First-principles data

With our DFT code (r²SCAN), we obtain for GaSb containing 10^18.1 Ge atoms/cm³, grown at 520 °C and anion richness 0.5 (0 = anion-poor, 1 = anion-rich) (remark: in holes, at the solubility limit) a log10 of the doping limit per cubic centimeter of 20.27.
Calculations on cubic Hf$_2$TiOs (#225) with the learned potential PET-MAD, at its own relaxed structure and not DFT's yield a relaxed volume (MLIP only) of 17.80 Å³/atom, a formation energy ΔE$_f$ predicted by a machine-learned interatomic potential (MLIP) for its own relaxed structure of -0.318 eV/atom and an energy above hull after MLIP-only relaxation of 96 meV/atom.
With PBE, we obtain for the (114) face of tetragonal Pd$_2$ZnH$_2$ (#139) a surface energy per unit area of 0.83 J/m².
With r2SCAN, we obtain for CoB (Cmcm) a mass density of 7.59 g/cc, a decomposition energy ΔE$_d$ (compound minus competing phases) of 20 meV/atom, an atomization energy per atom of 5.73 eV/atom and a DOS at E$_F$ of 0.31 per eV per atom. Measurements on CoB (Pnma) find a density of 7.25 g/cm³ (single crystal, 291 K, specific gravity).
With r2SCAN, we obtain for TlNbO4 (P2/c) a net spin moment of 0.00 Bohr magnetons per atom.
With r2SCAN, we obtain for LuRu4B4 (I41/acd) a net spin moment of 0.00 Bohr magnetons per atom.
Calculations on AcPtSi (P63/mmc) with r2SCAN yield a calculated electronic band gap of 0.00 eV.
Calculations on H2N–Si–NH–Si(NH)–F dimers at +0.5% strain with Quantum ESPRESSO (PBE, equivalent core) yield a shift in 2p binding energy of the Si atom on the left of 1.37 eV and a Si 2p chemical shift for the right-hand atom of 2.00 eV.
With r2SCAN, we obtain for tetragonal YRu$_2$P$_2$ (#139) a mass density of 7.52 g/cc, a decomposition energy ΔE$_d$ (compound minus competing phases) of -24 meV/atom, an atomization energy per atom of 5.83 eV/atom and a DOS at E$_F$ of 0.38 per eV per atom.
With vdW-DF-cx, we obtain for IF5 (Cm) a mass density of 3.51 g/cc and a decomposition energy ΔE$_d$ (compound minus competing phases) of 14 meV/atom. Experiment gives IF5 (C2/c) a density of 3.75 g/cm³ (273 K).
Calculations on hexagonal ThRu$_3$Si$_2$ (#191) (compare: mixture) with RPBE yield a V$_0$ (RPBE) of 16.82 Å³/atom and a RPBE enthalpy of formation ΔH$_f$ at 0 K of -0.723 eV/atom.
Calculations on InP containing 10^17.1 Zn atoms/cm³, grown at 800 °C and anion richness 0.55 (0 = anion-poor, 1 = anion-rich) with our DFT code (r²SCAN) yield a log₁₀ of the hole density in cm⁻³ of 17.08, an acceptor level E$_A$ of 0.0331 eV, a log₁₀(solubility/cm⁻³) of 19.46 and a supersaturation in energy terms of -0.823 eV.
Calculations on the −2.4%-strained AlN/GaN heterojunction with Hf on its 14 ML barrier and In incorporated in channel monolayer 2 with our DFT code (LDA) (remark: planes in order from the GaN) yield a buckling height of the least buckled nitride plane of 0.57 Å.
With PBE, we obtain for Br-Si-NH-Si-Cl dimer structure a strain plus steric repulsion energy of 0.77 eV per dimer and an ionisation energy of 5.21 eV.
With r2SCAN, we obtain for tetragonal PtGa$_4$ (#123) a mass density of 8.28 g/cc, an atomization energy per atom of 3.74 eV/atom and a DOS at E$_F$ of 0.32 per eV per atom.
With r2SCAN, we obtain for rhombohedral Y$_3$ScO$_6$ (#148) a formation enthalpy of -3.87 eV/atom.